First-principles data

## TiNi4PtAl2 [I4/mmm]
r2SCAN results
bulk modulus: 200 GPa

## fcc Cu (100) grown on cubic Ge (100)
r²SCAN+rVV10 results
remark: this method failed a lab check: work of separation
work of separation: 2.13 J/m²

## tetragonal TaO2 (100) grown on orthorhombic AlGaN2 (100) [wurtzite (11-20)]
r²SCAN+rVV10 results
shortest distance across: 1.75 Å
interface dipole: 1.52 eV

## monolayer phosphorene contacted by NbS2
r²SCAN+rVV10 results
unrelaxed work of separation: 0.348 J/m²
spacing: 3.28 Å
work function of the contact: 6.26 eV
change of vacuum level on adding the sheet: -0.952 eV

## R-3m Sb2Te3(0001) on P63/mmc MoTe2(0001)
r²SCAN+rVV10 results
work of separation: 0.285 J/m²
shortest distance across: 3.77 Å
interface dipole: 0.00910 eV

## Er2RuIr [Fm-3m]
r2SCAN results
energy of formation: -0.76 eV per atom

## P-3m1 La2O3(0001) on P21/m Zn3Mo2O9(001)
r²SCAN+rVV10 results
work of separation: 1.58 J/m²
shortest distance across: 1.88 Å
interface dipole: -1.12 eV

## monoclinic Cd3GeO5 [P21, monoclinic]
HSE06 results
computed least direct gap: 2.04 eV
computed band gap with spin-orbit coupling: 2.03 eV

## hexagonal Hf6CuSn2 [P-62m, hexagonal]
r²SCAN+rVV10 results
volume: 20.7 Å³ per atom

## interface of SiGe (Ge content 34.375%) with SiGe (Ge content 21.875%), pseudomorphic on Si0.875Ge0.125(001)
HSE06 + spin-orbit coupling results
electron barrier from the first layer into the second: -0.0492 eV
hole barrier from the first layer into the second: 0.129 eV
computed first layer's gap: 0.936 eV
computed second layer's gap: 1.02 eV

## cubic NaF (100) grown on cubic BaSnO3 (100)
r²SCAN+rVV10 results
work of separation: 0.751 J/m²
shortest distance across: 2.16 Å
interface dipole: -1.17 eV

## Ti3W/a-Al2O3
r2SCAN results
remark: a learned potential made the glass; this method failed a lab check: effective work function on HfO₂
effective work function: 3.69 eV

## WC [I41md]
r2SCAN results
shear modulus: 307 GPa
Young's modulus: 736 GPa
experimental value: WC (P-6m2): shear modulus = 265 GPa, Young's modulus = 703 GPa (298 K)

## cubic InP (110) on a cubic GaSb (110) substrate
r²SCAN+rVV10 with HSE06 band edges results
valence offset (film less substrate): -1.06 eV
conduction offset (film less substrate): -0.296 eV

## Fm-3m Al(110) on Pna21 MgGeN2(010), fit 2
r²SCAN+rVV10 with HSE06 band edges results
remark: this method failed a lab check: a barrier's change between two metals on one substrate
electron barrier: 1.33 eV
hole barrier: 2.84 eV

## cubic BaF2 (111) grown on monoclinic ZrSe3 (001)
r²SCAN+rVV10 results
work of separation: 0.285 J/m²
shortest distance across: 3.24 Å
interface dipole: -0.0680 eV